Simulation summary

With r²SCAN, we obtain for ordered In0.125Ga0.875N (Cm, monoclinic) (at T = 600 K) a lattice thermal conductivity of 40 W/(m K), an isotopically pure lattice thermal conductivity of 42 W/(m K), a lattice thermal conductivity in 100 nm grains of 17 W/(m K), a lattice thermal diffusivity of 13 mm²/s, an isochoric heat capacity of 3.17 MJ/(m³ K) and a heat capacity weighted anharmonic linewidth percent of frequency of 0.57. With r²SCAN, we obtain for NiAuF (Pmn21, orthorhombic) (at T = 300 K) (remark: metallic, and in good metals electrons carry most of the heat; the lattice part leaves out scattering by electrons, so may be too high) a lattice thermal conductivity of 2.0 W/(m K), an isotopically pure lattice thermal conductivity of 2.0 W/(m K), a lattice thermal conductivity in 100 nm grains of 1.7 W/(m K), a lattice thermal diffusivity of 0.77 mm²/s, an isochoric heat capacity of 2.63 MJ/(m³ K) and a heat capacity weighted anharmonic linewidth percent of frequency of 3.3.